Relaxed structures from a DFT study of interstitial Li at the perfect basal screw dislocation in AlN (P63mc)

They can include metastable forms and reference structures, such as a clean host or a free molecule. Learned potentials proposed many of the starting structures, and made any amorphous part.

The defect in the dipole's cell (Al288LiN288, net moment 1 μB), relaxed in r2SCAN:
577
Lattice="16.2484 -14.9327 1.5532 16.1962 14.9327 -1.5536 0 0 12.4276" pbc="T T T"
N 22.72 7.198 -0.692
Al 10.137 7.751 -0.576
Al 20.927 7.786 -0.508
N 20.936 9.679 -0.47
N 20.9 4.76 -0.424
Al 11.943 5.274 -0.383
N 11.933 7.167 -0.425
N 17.325 7.19 -0.383
Al 15.529 7.772 -0.362
N 15.536 9.665 -0.352
Al 11.938 10.242 -0.422
Al 17.327 10.263 -0.357
N 15.531 4.689 -0.295
Al 17.316 5.298 -0.322
N 17.327 12.157 -0.282
N 11.927 2.185 -0.172
N 17.302 2.201 -0.167
Al 15.513 2.794 -0.158
Al 15.535 12.744 -0.246
Al 17.304 0.302 0.043
N 15.534 -0.301 0.092
Al 11.957 0.284 0.146
Al 15.547 -2.199 0.248
N 3.776 2.205 0.193
Al 29.048 2.791 0.202
N 11.963 -2.799 0.346
N 10.2 -0.31 0.342
N 25.362 2.193 0.326
Al 20.944 -2.201 0.365
Al 10.176 -2.195 0.492
Al 7.441 2.789 0.528
N 10.162 -5.264 0.612
N 7.439 4.684 0.596
Al 25.444 5.286 0.584
Al 22.763 -4.655 0.678
N 22.745 -2.737 0.703
Al 23.639 7.768 0.847
Al 6.535 -4.667 0.917
Al 23.626 2.846 0.86
N 23.649 4.727 0.884
N 26.394 -5.29 0.968
N 6.523 -2.769 0.953
Al 9.225 5.265 0.963
N 9.215 7.163 0.961
Al 26.4 -2.188 1.134
Al 20 5.337 1.136
N 20.015 7.217 1.065
Al 12.84 7.758 1.134
N 12.849 9.649 1.132
Al 20.025 10.259 1.106
N 28.191 -2.797 1.237
Al 4.733 -2.196 1.171
N 9.178 2.183 1.234
N 12.849 4.678 1.194
N 18.219 4.708 1.235
Al 14.637 5.28 1.248
N 14.636 7.173 1.192
Al 18.22 7.788 1.164
N 18.227 9.678 1.187
Al 14.637 10.252 1.205
N 26.398 -0.298 1.305
Al 6.482 0.326 1.307
N 19.984 2.223 1.284
N 14.643 12.146 1.292
Al 18.228 12.744 1.28
N 4.722 -0.298 1.379
Al 28.167 0.289 1.448
N 14.626 2.192 1.419
Al 12.837 2.786 1.367
Al 18.192 2.814 1.359
N 31.785 -0.291 1.459
Al 1.123 0.306 1.473
N 18.203 -0.298 1.623
Al 14.646 0.292 1.636
Al 19.945 0.322 1.562
N 14.646 -12.732 1.687
Al 18.243 -12.13 1.71
N 12.871 -0.305 1.716
N 28.128 2.194 1.74
N 18.257 -10.231 1.849
N 14.657 -2.79 1.823
Al 18.233 -2.2 1.814
Al 4.683 2.81 1.788
N 12.864 -10.245 1.92
Al 14.657 -9.653 1.858
Al 20.049 -9.635 1.938
N 14.653 -7.757 1.916
Al 18.251 -7.163 1.935
N 18.253 -5.267 1.918
Al 14.656 -4.687 1.909
N 20.026 -2.786 1.919
Al 12.864 -2.201 1.872
Al 9.222 0.27 1.889
N 6.437 2.178 1.948
Al 26.334 2.775 1.907
N 20.049 -7.74 2.028
Al 12.857 -7.172 1.984
N 12.863 -5.278 1.992
Al 20.047 -4.687 1.997
N 9.237 -2.777 2.091
N 26.354 4.674 2.099
Al 6.506 5.272 2.139
N 9.24 -7.749 2.155
Al 9.247 -4.678 2.182
Al 23.672 -7.164 2.265
N 23.681 -5.254 2.259
Al 23.742 -2.244 2.316
N 7.452 -5.261 2.445
Al 22.493 0.599 2.372
N 22.726 7.172 2.423
Al 25.5 -4.716 2.522
Al 7.455 -2.187 2.496
N 23.888 -0.439 2.532
N 22.657 2.404 2.535
Al 22.729 5.262 2.486
Al 10.146 7.731 2.533
N 25.516 -2.843 2.645
N 10.157 4.677 2.562
Al 20.935 7.775 2.607
N 20.938 9.672 2.64
N 3.822 -2.778 2.724
N 7.505 -0.294 2.711
N 20.902 4.762 2.685
Al 11.948 5.268 2.724
N 11.942 7.158 2.682
N 17.328 7.186 2.727
Al 15.532 7.769 2.746
Al 11.952 10.228 2.686
Al 29.098 -2.198 2.817
Al 10.151 2.79 2.776
Al 20.864 2.893 2.795
N 15.538 4.687 2.813
Al 17.326 5.293 2.792
N 15.537 9.662 2.756
Al 17.327 10.262 2.752
N 17.329 12.156 2.827
N 11.927 2.185 2.935
N 17.322 2.202 2.947
Al 15.536 12.742 2.863
N 2.029 -0.29 3
N 29.107 -0.3 2.975
Al 3.809 0.314 2.982
Al 25.499 0.257 2.986
Al 30.88 0.299 3.03
Al 15.528 2.791 2.953
N 20.981 -0.276 3.142
N 17.342 -12.729 3.238
N 15.56 -0.297 3.207
Al 17.341 0.305 3.171
Al 15.551 -12.138 3.254
Al 11.957 0.285 3.254
N 3.775 2.205 3.299
Al 29.051 2.791 3.303
N 15.561 -10.241 3.396
Al 17.352 -9.646 3.409
N 17.35 -2.78 3.385
Al 15.556 -2.196 3.359
N 10.201 -0.31 3.449
N 20.958 -10.224 3.491
Al 11.951 -9.66 3.498
N 11.947 -7.76 3.544
N 17.351 -7.751 3.48
Al 15.555 -7.167 3.469
N 15.56 -5.271 3.464
Al 17.352 -4.679 3.463
N 11.962 -2.8 3.453
Al 20.946 -2.234 3.46
N 25.411 2.171 3.48
Al 20.962 -7.162 3.6
N 20.97 -5.259 3.575
Al 11.958 -4.693 3.551
Al 10.176 -2.196 3.599
Al 7.441 2.789 3.634
Al 10.153 -7.169 3.698
N 10.161 -5.27 3.72
N 7.439 4.684 3.703
Al 25.44 5.262 3.703
N 22.755 -7.761 3.789
Al 22.767 -4.673 3.803
N 22.75 -2.766 3.858
Al 6.535 -4.669 4.024
N 23.655 4.672 4.033
Al 23.643 7.765 3.952
N 26.414 -5.32 4.08
N 6.522 -2.77 4.06
Li 22.832 -0.744 4.126
Al 23.656 2.744 4.07
Al 9.227 5.259 4.074
N 9.223 7.156 4.075
Al 26.434 -2.225 4.249
N 20.02 7.202 4.181
Al 12.843 7.752 4.244
N 12.851 9.641 4.247
Al 20.026 10.258 4.212
N 28.223 -2.817 4.346
Al 4.732 -2.196 4.278
N 9.177 2.183 4.34
N 12.85 4.676 4.302
N 18.231 4.701 4.348
Al 20.016 5.316 4.258
N 14.638 7.17 4.3
Al 18.225 7.781 4.273
N 18.23 9.673 4.294
Al 14.639 10.248 4.315
Al 6.481 0.326 4.414
N 20.021 2.217 4.395
Al 14.639 5.276 4.355
N 14.649 12.141 4.403
Al 18.228 12.744 4.389
N 4.721 -0.298 4.486
N 26.505 -0.341 4.455
N 14.628 2.191 4.522
Al 12.839 2.784 4.473
Al 18.226 2.802 4.474
N 31.786 -0.292 4.567
Al 1.124 0.305 4.58
Al 28.229 0.288 4.568
N 18.294 -0.284 4.731
Al 14.653 0.292 4.74
Al 20.094 0.328 4.702
N 14.65 -12.733 4.791
Al 18.242 -12.132 4.815
N 12.876 -0.306 4.821
N 14.659 -2.791 4.928
Al 18.263 -2.188 4.925
N 28.162 2.192 4.854
Al 4.682 2.809 4.895
N 12.864 -10.246 5.024
N 18.256 -10.234 4.954
Al 14.657 -9.654 4.963
Al 20.047 -9.64 5.044
N 14.654 -7.757 5.022
Al 18.253 -7.163 5.041
N 18.259 -5.267 5.024
Al 14.657 -4.687 5.015
N 20.05 -2.779 5.035
Al 12.866 -2.202 4.978
Al 9.22 0.269 4.994
Al 26.373 2.779 5.025
N 20.048 -7.747 5.132
Al 12.858 -7.173 5.089
N 12.864 -5.279 5.097
Al 20.054 -4.682 5.11
N 6.437 2.178 5.055
N 9.236 -2.777 5.197
N 26.373 4.677 5.213
Al 6.506 5.267 5.248
N 9.239 -7.764 5.265
Al 9.247 -4.678 5.288
Al 23.678 -7.184 5.372
N 23.697 -5.282 5.367
Al 23.811 -2.322 5.519
N 23.96 -0.51 5.516
N 22.727 7.178 5.53
N 7.454 -5.263 5.551
Al 25.52 -4.758 5.634
Al 7.455 -2.187 5.602
Al 22.736 5.277 5.589
N 22.695 2.141 5.742
N 10.157 4.673 5.671
Al 10.145 7.73 5.653
Al 20.935 7.778 5.713
N 20.939 9.674 5.747
N 25.571 -2.896 5.766
N 3.822 -2.779 5.831
N 7.503 -0.294 5.817
N 20.938 4.703 5.796
Al 11.947 5.267 5.831
N 11.942 7.157 5.791
N 17.327 7.182 5.832
Al 11.949 10.224 5.799
Al 29.105 -2.206 5.931
Al 10.151 2.788 5.883
Al 20.939 2.8 5.916
N 15.538 4.685 5.921
Al 17.326 5.288 5.896
Al 15.533 7.767 5.854
N 15.538 9.66 5.866
Al 17.329 10.259 5.859
N 17.33 12.154 5.936
Al 25.538 0.224 6.036
N 11.927 2.184 6.039
N 17.321 2.197 6.045
Al 15.538 12.74 5.974
N 2.028 -0.29 6.108
N 29.126 -0.308 6.106
Al 3.809 0.314 6.089
Al 30.893 0.298 6.148
Al 15.53 2.788 6.056
N 17.344 -12.73 6.345
N 15.571 -0.297 6.304
N 21.001 -0.314 6.333
Al 17.359 0.301 6.258
Al 15.554 -12.139 6.36
Al 11.956 0.284 6.357
N 3.775 2.204 6.406
Al 29.068 2.793 6.416
N 15.561 -10.241 6.501
Al 17.353 -9.647 6.514
N 17.355 -2.782 6.483
Al 15.562 -2.197 6.462
N 20.956 -10.226 6.598
Al 11.963 -9.656 6.605
N 17.353 -7.752 6.586
Al 15.557 -7.167 6.574
N 15.562 -5.272 6.569
Al 17.355 -4.68 6.566
N 11.961 -2.801 6.558
Al 20.992 -2.22 6.596
N 10.199 -0.31 6.554
Al 22.783 0.301 6.559
N 25.436 2.172 6.582
N 11.951 -7.758 6.651
Al 20.957 -7.175 6.707
N 20.963 -5.279 6.681
Al 11.959 -4.693 6.656
Al 10.176 -2.195 6.705
Al 7.441 2.787 6.742
Al 10.156 -7.17 6.801
N 10.162 -5.271 6.825
N 7.439 4.681 6.811
Al 25.454 5.277 6.804
N 22.755 -7.766 6.899
Al 22.766 -4.726 6.911
N 22.75 -2.851 6.952
Al 6.536 -4.667 7.13
N 23.663 4.693 7.132
Al 23.645 7.774 7.057
N 26.41 -5.32 7.213
N 6.522 -2.769 7.167
Al 23.688 2.802 7.154
Al 9.228 5.256 7.183
N 9.221 7.149 7.186
Al 20.02 5.296 7.347
N 20.021 7.189 7.278
Al 20.026 10.262 7.318
Al 4.733 -2.195 7.384
Al 26.436 -2.224 7.359
N 9.178 2.182 7.447
N 12.847 4.678 7.41
N 14.635 7.171 7.407
Al 12.84 7.755 7.353
Al 18.227 7.776 7.376
N 12.848 9.645 7.359
N 18.232 9.67 7.401
Al 14.636 10.249 7.423
N 28.218 -2.819 7.462
Al 6.481 0.326 7.521
N 19.998 2.197 7.503
N 18.229 4.697 7.453
Al 14.635 5.277 7.459
N 14.642 12.143 7.513
Al 18.229 12.745 7.496
N 4.721 -0.298 7.593
N 26.481 -0.339 7.565
N 14.622 2.19 7.622
Al 12.835 2.785 7.578
Al 18.215 2.799 7.573
N 31.791 -0.294 7.683
Al 1.127 0.305 7.692
Al 28.216 0.288 7.68
N 18.255 -0.295 7.842
Al 14.647 0.291 7.835
Al 20.038 0.306 7.816
N 14.662 -12.734 7.902
Al 18.242 -12.133 7.922
N 12.871 -0.307 7.922
N 14.658 -2.792 8.029
Al 18.258 -2.197 8.029
N 28.165 2.194 7.962
Al 4.683 2.809 8.003
N 12.873 -10.243 8.134
N 18.255 -10.235 8.061
Al 14.663 -9.652 8.071
N 14.657 -7.756 8.128
Al 18.254 -7.164 8.148
N 18.258 -5.268 8.13
Al 14.658 -4.687 8.12
N 20.046 -2.783 8.144
Al 12.866 -2.202 8.081
Al 9.221 0.269 8.101
Al 26.383 2.793 8.123
Al 20.047 -9.642 8.153
N 20.048 -7.751 8.243
Al 12.861 -7.171 8.195
N 12.865 -5.277 8.203
Al 20.055 -4.682 8.215
N 6.437 2.177 8.163
N 9.237 -2.776 8.303
N 23.765 -0.327 8.302
N 26.377 4.688 8.318
N 9.242 -7.755 8.372
Al 9.249 -4.675 8.393
Al 6.506 5.267 8.357
Al 23.679 -7.189 8.487
N 23.691 -5.296 8.481
Al 23.697 -2.204 8.488
N 22.724 7.191 8.63
N 7.455 -5.258 8.656
Al 25.484 -4.705 8.736
Al 7.455 -2.187 8.708
Al 22.724 5.297 8.685
N 22.653 2.188 8.812
N 10.157 4.672 8.78
Al 10.136 7.752 8.754
Al 20.93 7.782 8.813
N 3.823 -2.777 8.938
N 25.476 -2.809 8.854
N 7.504 -0.294 8.924
N 20.925 4.717 8.902
Al 11.942 5.273 8.938
N 11.932 7.167 8.898
N 17.324 7.185 8.936
N 20.937 9.676 8.851
Al 11.937 10.238 8.903
Al 29.099 -2.2 9.042
Al 10.151 2.788 8.991
Al 20.895 2.822 9.012
N 15.531 4.688 9.025
Al 17.318 5.292 8.995
Al 15.53 7.77 8.959
N 15.537 9.663 8.973
Al 17.328 10.26 8.964
N 17.328 12.155 9.041
Al 25.45 0.262 9.079
N 11.927 2.183 9.146
N 17.3 2.199 9.144
Al 15.536 12.743 9.08
N 2.03 -0.29 9.218
N 29.112 -0.304 9.216
Al 3.81 0.314 9.197
Al 15.514 2.792 9.158
Al 30.884 0.299 9.257
N 15.54 -0.301 9.405
N 20.929 -0.292 9.445
Al 17.313 0.301 9.352
N 17.347 -12.73 9.455
Al 15.558 -12.138 9.472
Al 11.956 0.283 9.462
Al 22.679 0.364 9.533
N 3.776 2.205 9.515
Al 29.064 2.794 9.526
N 15.563 -10.241 9.611
Al 17.354 -9.647 9.622
N 17.345 -2.789 9.586
Al 15.553 -2.199 9.566
N 20.956 -10.227 9.707
Al 11.969 -9.651 9.712
N 17.352 -7.752 9.693
Al 15.556 -7.168 9.682
N 15.558 -5.273 9.676
Al 17.351 -4.684 9.671
N 11.962 -2.799 9.664
Al 20.957 -2.204 9.704
N 10.199 -0.31 9.66
N 25.396 2.194 9.657
N 11.954 -7.754 9.757
Al 20.962 -7.169 9.813
N 20.968 -5.272 9.787
Al 11.96 -4.691 9.763
Al 10.176 -2.195 9.811
Al 10.159 -7.162 9.907
N 10.163 -5.265 9.931
Al 7.442 2.788 9.85
N 7.44 4.682 9.919
Al 25.453 5.293 9.904
N 22.753 -7.769 10.01
Al 22.763 -4.68 9.997
N 22.738 -2.781 10.01
Al 6.535 -4.666 10.236
Al 23.658 2.852 10.211
N 23.658 4.73 10.217
Al 23.643 7.778 10.163
N 26.391 -5.286 10.306
N 6.523 -2.768 10.273
Al 9.226 5.264 10.286
N 9.215 7.161 10.286
Al 26.399 -2.193 10.449
Al 20.001 5.32 10.445
N 20.015 7.205 10.38
Al 20.025 10.262 10.424
Al 4.733 -2.194 10.491
N 12.845 4.68 10.515
N 14.632 7.175 10.513
Al 12.837 7.762 10.457
Al 18.221 7.783 10.482
N 12.844 9.653 10.459
N 18.229 9.675 10.507
Al 14.633 10.253 10.527
N 28.186 -2.801 10.563
N 26.413 -0.305 10.63
Al 6.482 0.326 10.628
N 9.178 2.181 10.556
N 19.952 2.218 10.6
N 18.214 4.709 10.555
Al 14.633 5.281 10.566
N 14.635 12.148 10.615
Al 18.229 12.746 10.601
N 4.723 -0.298 10.7
N 14.621 2.192 10.733
Al 12.833 2.787 10.686
Al 18.177 2.814 10.672
N 31.786 -0.292 10.789
Al 1.124 0.307 10.798
Al 28.175 0.291 10.774
N 18.184 -0.302 10.932
Al 14.64 0.291 10.945
Al 19.927 0.326 10.882
N 14.658 -12.733 11.011
Al 18.243 -12.131 11.031
N 12.866 -0.306 11.032
N 14.655 -2.792 11.138
Al 18.239 -2.203 11.132
N 28.139 2.197 11.062
Al 4.684 2.811 11.11
N 12.871 -10.243 11.242
N 18.257 -10.232 11.17
Al 14.663 -9.652 11.179
N 14.656 -7.756 11.236
N 18.253 -5.271 11.237
Al 14.656 -4.688 11.227
N 20.028 -2.798 11.245
Al 12.863 -2.201 11.189
Al 9.222 0.269 11.209
Al 26.355 2.795 11.217
Al 20.048 -9.637 11.26
Al 12.86 -7.17 11.304
Al 18.252 -7.165 11.255
N 12.863 -5.277 11.311
Al 20.049 -4.688 11.317
N 23.718 -0.287 11.303
N 6.437 2.177 11.27
N 20.049 -7.744 11.351
N 9.238 -2.775 11.41
N 26.365 4.687 11.419
N 9.243 -7.743 11.476
Al 9.249 -4.674 11.5
Al 6.507 5.274 11.462
Al 23.673 -7.168 11.589
N 23.679 -5.263 11.579
Al 23.671 -2.174 11.574
N 7.455 -5.255 11.763
Al 25.475 -4.679 11.84
Al 7.456 -2.187 11.816
N 22.604 2.319 11.803
Al 22.715 5.305 11.786
N 10.156 4.676 11.884
N 3.822 -2.776 12.044
N 25.455 -2.776 11.957
N 7.505 -0.294 12.031
Al 29.089 -2.194 12.141
Al 10.151 2.79 12.098
Al 20.841 2.887 12.09
Al 25.414 0.283 12.186
N 2.03 -0.289 12.322
N 29.092 -0.298 12.307
Al 3.81 0.315 12.303
Al 22.459 0.507 12.301
Al 30.871 0.3 12.358
N 20.799 -0.312 12.451
N 17.344 -12.728 12.562
Al 15.554 -12.138 12.58
N 15.562 -10.241 12.719
Al 17.353 -9.646 12.73
N 17.339 -2.788 12.697
N 20.958 -10.223 12.813
Al 11.961 -9.653 12.818
N 17.351 -7.751 12.801
Al 15.554 -7.168 12.79
N 15.556 -5.273 12.785
Al 17.349 -4.684 12.779
N 11.951 -7.755 12.864
Al 20.963 -7.16 12.92
N 20.97 -5.259 12.895
Al 11.96 -4.69 12.872
Al 10.157 -7.16 13.017
N 22.754 -7.759 13.114
